Computed values

Within M06-2X, tellurobismuthite (dibismuth tritelluride) (under 4.5 GPa pressure) is found to have a calculated lowest direct band-gap energy E_dir of 2.909 eV. As measured, Bi2Te3 (R-3m) at ambient pressure has a smallest direct gap of 0.18 eV.
Within evGW@r²SCAN, BaTi2O5 (Pmmn) is found to have a calculated lowest direct band-gap energy E_dir of 6.565 eV.
Within TASK, rhombohedral AlGa2B2N5 (R3m) is found to have a calculated lowest direct band-gap energy E_dir of 4.330 eV.
Within DD-RSH-CAM, tetragonal ordered Mg0.5Zn0.5Te (P-4m2) (biaxial ε_∥ = -0.75%, (001) plane) is found to have a calculated lowest direct band-gap energy E_dir of 3.021 eV.
orthorhombic MgCa2SbAs (Cmc21) was studied in B1WC, where its calculated lowest direct band-gap energy E_dir equals 1.699 eV.
tetragonal lithium aluminum disulfide (LiAlS2) (P-4m2) was studied in B3LYP, where its calculated lowest direct band-gap energy E_dir equals 4.906 eV.
Within HSE06, ScGaN2 (Pmn21) is found to have a calculated lowest direct band-gap energy E_dir of 3.813 eV.
Within HSE03, trigonal SnYRbBr6 (P312) (at the lattice parameters of RbScSnBr6) is found to have a calculated lowest direct band-gap energy E_dir of 4.127 eV.
Within PBE0, cubic titanium orthosilicate (TiSiO4) (F-43m) (biaxial ε_∥ = +1.5%, (001) plane) is found to have a calculated lowest direct band-gap energy E_dir of 6.627 eV.
rhombohedral Sb2ScAlO6 (R3m) was studied in HSE06, where its calculated lowest direct band-gap energy E_dir equals 4.470 eV.
Within B3PW91, monoclinic ZnHgCd2Se4 (Cm) (biaxial ε_∥ = -1.6%, (001) plane) is found to have a calculated lowest direct band-gap energy E_dir of 1.397 eV.
Within HISS, orthorhombic AsTaO4 (Cmc21) is found to have a calculated lowest direct band-gap energy E_dir of 4.992 eV.
rhombohedral Mg4KAs3 (R-3m) (at the lattice parameters of KMg4Sb3) was studied in HSE06, where its calculated lowest direct band-gap energy E_dir equals 0.864 eV.
Within HSE06, monoclinic Cd3SbClI2 (Pm) is found to have a calculated lowest direct band-gap energy E_dir of 1.353 eV.
solid hydrogen peroxide (HO) (P41212) (+2.4% biaxial strain in the (110) plane) was studied in HSE06+D3, where its calculated lowest direct band-gap energy E_dir equals 7.304 eV, its E(ε) − E(0) equals 0.249 meV per atom and its average in-plane normal stress (+ tensile, − compressive) equals 0.826 GPa.
Within HSE06, hexagonal ZnCaOTe (P63mc) (at the lattice parameters of SrZnOTe) is found to have a calculated lowest direct band-gap energy E_dir of 2.464 eV.